Calculated properties

shorted capacitor of tetragonal (P4mm) BaTiO3 (001) on SrO-ended SrRuO3(001) and under SrO-ended SrVO3(001), 17 cation planes thick, ending in TiO2, cubic perovskite SrRuO3 and cubic perovskite SrVO3 strained to fit the film, abrupt single-domain model, polarized away from the top interface, reached by spontaneous reversal from the opposite polarity, at the interface that the polarization points toward | r2SCAN+rVV10 (remark: not checked against measurements) | Ti(film)–Sr(electrode) contacts per unit interface area: 25.4 per nm² | length of the shortest contact between titanium in the film and strontium in the electrode: 3.40 angstrom | average Ti–Sr contact length (Ti in the film, Sr in the electrode): 3.40 angstrom | Ba(film)–Sr(electrode) contacts per unit interface area: 6.4 per nm² | length of the shortest contact between barium in the film and strontium in the electrode: 3.98 angstrom | average Ba–Sr contact length (Ba in the film, Sr in the electrode): 3.98 angstrom